Within PET-OMat-S (machine-learned potential), La$_2$Ni$_2$AsP (P$\bar{6}$m2, no. 187) is found to have an incompressibility of 101 GPa.
Cs$_2$Sn$_2$O$_3$ (R$\bar{3}$m, no. 166) was studied in SevenNet-0 (machine-learned potential), where its incompressibility equals 18 GPa.